Simulation summary

According to LDA, ordered W0.5Mo0.5Co3 (P-6m2) has a magnetic moment per atom of 0.15 Bohr magnetons per atom.
According to PBE, Fe17La2B3 (R-3m) has a maximum spin magnetic moment on a single atom of 2.650 μ_B.
At the SCAN level, Ag3Cu (Pm-3m) (remark: doubtful) shows an electronic density of states near the Fermi level (within about 0.2 eV) of 0.323 states/eV per atom.
At the r²SCAN+D3(BJ) level, Sc6S2Se2Te5 (C2/m) shows an average distance from the Sc site to its first coordination shell of 2.785 Å.
At the LDA level, Sn2ZrTe6 (P-3m1) (remark: doubtful: it includes the strain energy of another functional's geometry) shows an E_form of -0.32 eV per atom.
At the HSE06 level, PtHfSr2O6 (Fm-3m) (at 2.5 GPa) shows a strong-absorption onset (α = 10 μm⁻¹) of 5.113 eV, a power reflection coefficient at 589 nm of 12.63 %, a refractive index n (λ = 589 nm) of 2.103, an imaginary part of the refractive index at 589 nm of 0.000, a refractive index n (λ = 193 nm) of 2.790 and an imaginary part of the refractive index at 193 nm of 0.478.
According to SevenNet-0 (machine-learned potential), Ni3CoCa2 (C2/m) (+2.4% uniaxial strain along [010]) has a strain energy E_s of 2.360 meV/atom and a uniaxial stress (tension positive) of 1.991 GPa.
At the HSE06 level, InCuSi2O6 (R3) shows an a-axis length of 4.796 Å, a c lattice constant of 14.64 Å, a density of 5.646 g/cm^3, an average nearest-neighbor distance of 1.828 Å, a shortest Si–neighbor distance in the first coordination shell of 1.768 Å and a longest Si–neighbour distance in the first coordination sphere of 1.818 Å.
At the r2SCAN level, ZnNi6Mn (P-6m2) shows an electronic density of states near the Fermi level (within about 0.2 eV) of 0.647 states/eV per atom, a spin polarization around the Fermi energy of -48.46 % and a maximum spin magnetic moment on a single atom of 3.651 μ_B.
According to PBEsol, Al6CuNiRh2 (Amm2) has an E_form of -0.60 eV per atom.
According to rev-vdW-DF2, ZrSn2S3Te3 (P3m1) (+1.6% uniaxial strain along [11-20]) has an electronic density of states near the Fermi level (within about 0.2 eV) of 0.332 states/eV per atom, a strain energy E_s of 1.030 meV/atom and a uniaxial stress (tension positive) of 0.883 GPa.
According to HSE06, FeTi3O6 (Cmc2_1) (remark: doubtful) has a strong-absorption onset (α = 10 μm⁻¹) of 1.276 eV, a power reflection coefficient at 589 nm of 42.99 %, a refractive index n (λ = 589 nm) of 2.665, an imaginary part of the refractive index at 589 nm of 2.295, a refractive index n (λ = 193 nm) of 2.597 and an imaginary part of the refractive index at 193 nm of 1.126.
At the HSE06 level, Cu2MnGeS2Te2 (C2) shows a theoretical band gap E_g of 0.95 eV.
At the r2SCAN level, Mg2ZrMnN4 (P2/m) (on the lattice of Mg2ZrTiN4) shows a maximum spin magnetic moment on a single atom of 3.029 μ_B.
According to LDA, K3RhClF5 (Cm) has a theoretical minimum direct band gap of 1.888 eV.
At the EAM (force field) level, Au2Ag3 (R-3m) shows a volume per atom of 16.8 Å³ per atom.
According to HSEsol, NiAgCo4 (P-6m2) has a magnetic moment per atom of 1.50 Bohr magnetons per atom.
According to LDA+U, PuNaCO5 (P6_3/mmc) (+2.4% biaxial strain in the (11-20) plane) has a magnetic moment per atom of 0.38 Bohr magnetons per atom.
At the r2SCAN level, Sn4Cu2La3 (C2/m) (+2% biaxial strain in the (100) plane) shows an a-axis length of 11.77 Å, a b-axis length of 4.668 Å, a c lattice constant of 9.185 Å, a density of 6.861 g/cm^3, an average nearest-neighbor distance of 2.806 Å and a shortest La–neighbor distance in the first coordination shell of 3.253 Å.
At the LDA level, KCdCO3H (P-6m2) (on the lattice of KCdCO3F) shows an electron effective mass m* of 0.32 m₀.
According to GW (G₀W₀@r²SCAN), Zn3SSe2 (P3m1) has a theoretical minimum direct band gap of 2.655 eV.
At the CHGNet 0.3.0 (machine-learned potential) level, Sr3CaAu6Ag2 (F222) (at 1 GPa) shows a volume per atom of 24.9 Å³ per atom.
At the PET-MAD-S 1.6+D3(BJ) (machine-learned potential) level, Al4CdSb4Se (R3m) (-1.2% uniaxial strain along [11-20]) shows a strain energy E_s of 0.828 meV/atom and a uniaxial stress (tension positive) of -0.787 GPa.
At the PET-OMat-S (machine-learned potential) level, TiTa2Si3C6 (P3m1) (+3% biaxial strain in the (11-20) plane) shows a strain energy E_s of 26.39 meV/atom and a mean in-plane stress σ_∥ (positive = tensile) of 11.24 GPa.